DFT results

With DFT-r2SCAN, we obtain for BaCuGa2 [R-3m] a resistivity at 300 K of 31.9 μΩ cm. Calculations on α-Ge (pressure: 1 GPa) with DFT-HSE06 yield a calculated band gap of 0.82 eV. With DFT-r2SCAN, we obtain for D022 VNi3 [I4/mmm] (+1.5% biaxial strain in the (001) plane) a strain normal to the (001) plane of -1.610 %. Calculations on ZnSc2SnN4 [I-4, tetragonal] with DFT-HSE06 yield a calculated band gap of 3.36 eV. Calculations on MoCo2 [Cmcm, orthorhombic] (pressure: 10 GPa) with DFT-r2SCAN (remark: without LO-TO splitting) yield a highest zone-center phonon frequency of 313 cm⁻¹. With DFT-PBEsol, we obtain for Hf3TiRh4P4 [P-43m, cubic] (remark: doubtful) a static dielectric constant of 22.2. Calculations on FeMn4 [I4/m, tetragonal] (pressure: 4 GPa) with MS-B86bl yield a net magnetic moment of 0.00 μB per atom. Calculations on half-Heusler HfIrSb with AK13 yield a mean electron effective mass of 0.19 electron masses.